DFT results

Within DFT (PBEsol), a Fe_Se (q = 0) center in Fe2O9Se3 (P63/m, #176) (28-atom cell) (remark: not the ground state) is found to have a net μ_spin per cell of 22 μ_B and a largest local magnetic moment (spin contribution) of 3.920 μ_B.